hexagonal ZnCuAgY$_3$Li$_3$ (P$\bar{6}$) / PET-OMat-S (machine-learned potential) / elastic constant C44 16.81 GPa / Poisson's ratio (Hill average) 0.421 / longitudinal speed of sound in a polycrystal 3.366 km/s / transverse speed of sound in a polycrystal 1.245 km/s / elastic Debye temperature 151.6 K
Pb3GeSe4 (I4/mmm) / HSE06 hybrid DFT / onset of strong absorption (10 per μm) 1.455 eV / reflectance at 589 nm 52.91 % / refractive index at 589 nm 5.646 / extinction coefficient at 589 nm 1.946 / refractive index at 193 nm 0.783 / extinction coefficient at 193 nm 1.532